DFT results

DFT-r2SCAN run on monoclinic Rh3Sr3P (space group C2/m, #12) finished: average Sr Bader charge = 1.28 e, average Rh Bader charge = -1.09 e, average P Bader charge = -0.57 e
DFT-r2SCAN run on rhombohedral Ga4RhRu2Sc (space group R-3m, #166) finished: average Sc Bader charge = 1.47 e, average Ru Bader charge = -0.93 e, average Rh Bader charge = -0.66 e, average Ga Bader charge = 0.26 e
r2SCAN+rVV10 run on YBiTe (space group P4/nmm) finished: average Y Bader charge = 1.77 e, average Bi Bader charge = -0.52 e, average Te Bader charge = -1.26 e
DFT-r2SCAN run on SrCaSi (space group P4/nmm) finished: average Sr Bader charge = 1.28 e, average Ca Bader charge = 1.36 e, average Si Bader charge = -2.64 e
r2SCAN+rVV10 run on monoclinic TiCrTe4 (space group C2/m, #12) finished: average Cr Bader charge = 0.96 e, average Ti Bader charge = 1.49 e, average Te Bader charge = -0.61 e
DFT-r2SCAN run on orthorhombic Ga4Cu3Hf2 (space group Cmce, #64) finished: average Hf Bader charge = 1.43 e, average Cu Bader charge = -0.49 e, average Ga Bader charge = -0.35 e
DFT-r2SCAN run on orthorhombic Ag3N5O6 (space group Cmc21, #36) finished: average Ag Bader charge = 0.75 e, average N Bader charge = 0.22 e, average O Bader charge = -0.56 e
DFT-r2SCAN run on rhombohedral HfSc (space group R-3m, #166) finished: average Sc Bader charge = 0.72 e, average Hf Bader charge = -0.53 e
DFT-r2SCAN run on monoclinic Cr3V9B8 (space group P2/m, #10) finished: average V Bader charge = 1.04 e, average Cr Bader charge = 0.27 e, average B Bader charge = -1.27 e
DFT-r2SCAN run on CsBa2Al2F11 (space group I4/mmm) finished: average Cs Bader charge = 0.95 e, average Ba Bader charge = 1.75 e, average Al Bader charge = 2.63 e, average F Bader charge = -0.88 e
DFT-r2SCAN run on monoclinic ZnB3O7H3 (space group P21/c, #14) finished: average Zn Bader charge = 1.41 e, average H Bader charge = 0.64 e, average B Bader charge = 2.44 e, average O Bader charge = -1.52 e
DFT-r2SCAN run on orthorhombic RuCa3N3 (space group Cmcm, #63) finished: average Ca Bader charge = 1.43 e, average Ru Bader charge = 0.43 e, average N Bader charge = -1.57 e